DFT results

At the DFT-PBEsol level, monoclinic Be2CdZnTe2Se2 (Cm, No. 8) shows an avg. distance from Te to its 2 NNs of 2.428 Å and an avg. distance from Se to its 2 NNs of 2.324 Å.
At the PBE+D3(BJ) level, Te11Se (C2) shows an avg. distance from Te to its 2 NNs of 2.886 Å and an avg. distance from Se to its 2 NNs of 2.710 Å.